Simulation summary

Ga3AlAs4 (Amm2); PBEsol; volume 23 Å³ per atom
VWRhPt (#47); BEEF-vdW; volume 15 Å³ per atom